Within SevenNet-l3i5 (machine-learned potential), Al12Hf3Sc [P4mm, no. 99] is found to have an elastic stiffness coefficient c44 of 28.70 GPa.
Within PET-MAD-S 1.6 (machine-learned potential), ordered Hf0.8Ti0.2N [I4/mmm, no. 139] is found to have an elastic stiffness coefficient c44 of 94.15 GPa, a ν_H of 0.260, a polycrystalline longitudinal sound velocity of 5.759 km s⁻¹, a transverse elastic wave velocity in the polycrystal of 3.280 km s⁻¹ and a θ_D from the mean sound velocity of 483.7 K.
Within SevenNet-l3i5 (machine-learned potential), HfAl2SrO6 [P4/mmm, no. 123] is found to have an elastic stiffness coefficient c44 of 123.3 GPa, a ν_H of 0.246, a polycrystalline longitudinal sound velocity of 7.102 km s⁻¹, a transverse elastic wave velocity in the polycrystal of 4.123 km s⁻¹ and a θ_D from the mean sound velocity of 628.1 K.
Within MACE-MPA-0 (machine-learned potential), GaScO3 [R3c, no. 161] (in the unit cell of ScAlO3) is found to have an elastic stiffness coefficient c44 of 87.09 GPa, a ν_H of 0.347, a polycrystalline longitudinal sound velocity of 8.161 km s⁻¹, a transverse elastic wave velocity in the polycrystal of 3.953 km s⁻¹ and a θ_D from the mean sound velocity of 613.5 K.
WNbCO [P3m1, no. 156] was studied in GGA-PBE, where its elastic stiffness coefficient c44 equals -21.55 GPa.
SnGe2Pb2 [R3m, no. 160] was studied in PET-OMAD-S (machine-learned potential), where its elastic stiffness coefficient c44 equals 12.36 GPa, its ν_H equals 0.365, its polycrystalline longitudinal sound velocity equals 2.791 km s⁻¹, its transverse elastic wave velocity in the polycrystal equals 1.288 km s⁻¹ and its θ_D from the mean sound velocity equals 135.9 K.
Within GGA-PBEsol, B3NPAs [P3m1, no. 156] is found to have an elastic stiffness coefficient c44 of 119.8 GPa, a ν_H of 0.282, a Vickers hardness (empirical model) of 13.88 GPa, a polycrystalline longitudinal sound velocity of 8.645 km s⁻¹, a transverse elastic wave velocity in the polycrystal of 4.760 km s⁻¹ and a θ_D from the mean sound velocity of 723.7 K.
Within Stillinger-Weber (force field), Hg2CdSeTe2 [P3m1, no. 156] is found to have an elastic stiffness coefficient c44 of 16.24 GPa, a ν_H of 0.324, a polycrystalline longitudinal sound velocity of 3.071 km s⁻¹, a transverse elastic wave velocity in the polycrystal of 1.566 km s⁻¹ and a θ_D from the mean sound velocity of 165.1 K.